## K2Ba3Hf2O5ClF5 (P4/nmm)
r2SCAN+rVV10 results
formation energy: -3.66 eV per atom

## Ti10C9Bi (P3m1)
r²SCAN results
formation energy: -0.89 eV per atom

## K2In2Se3 (C2/c), no spin
r²SCAN results
formation energy: -1.01 eV per atom

## TaPd3H (I4mm)
r²SCAN results
formation energy: -0.24 eV per atom

## thallium metavanadate (TlVO3) (P-1)
r²SCAN results
formation energy: -2.10 eV per atom

## La2Os3B5 (C2)
r2SCAN+rVV10 results
formation energy: -0.29 eV per atom

## Pb7LaGdTh7Cl48 (P1)
r2SCAN+rVV10 results
formation energy: -2.16 eV per atom

## Ca3Os4Si4 (I4/mmm)
r²SCAN results
formation energy: -0.56 eV per atom